Calculated properties

1. Fe₃Pd(110) surface in #225: r2SCAN ΔE_O* (r2SCAN) -1.109 eV
2. DyIr₆B₄(101̄0) surface in #191: r2SCAN ΔE_O* (r2SCAN) -0.83 eV, ΔE_C* (r2SCAN) 1.36 eV, carbon adsorption energy minus oxygen adsorption energy with the r2SCAN meta-GGA functional 2.183 eV
3. Ti2MoIn in Fm-3m, (110) surface, slab: large: r2SCAN ΔE_O* (r2SCAN) -3.061 eV
4. Fe₃B₄(112) surface in #71: r2SCAN ΔE_O* (r2SCAN) -0.76 eV, ΔE_N* (r2SCAN) -0.65 eV, nitrogen adsorption energy minus oxygen adsorption energy with the r2SCAN meta-GGA functional 0.111 eV
5. DyFe₄Al₈(100) surface in #139: r2SCAN ΔE_O* (r2SCAN) -2.06 eV, ΔE_N* (r2SCAN) -1.80 eV, nitrogen adsorption energy minus oxygen adsorption energy with the r2SCAN meta-GGA functional 0.261 eV
6. ErNi₂Ge₂(103) surface in #139: r2SCAN ΔE_O* (r2SCAN) -1.25 eV, ΔE_C* (r2SCAN) 2.75 eV, carbon adsorption energy minus oxygen adsorption energy with the r2SCAN meta-GGA functional 4.00 eV
7. Y₃Pt₂(101̄1) surface in #148, slab: large: r2SCAN ΔE_O* (r2SCAN) -3.57 eV, E_ads of CO (r2SCAN) -2.80 eV, r2SCAN adsorption energy of O relative to that of CO -0.771 eV
8. Fe2Co3Si in Cmmm, (010) surface: r2SCAN ΔE_O* (r2SCAN) -0.839 eV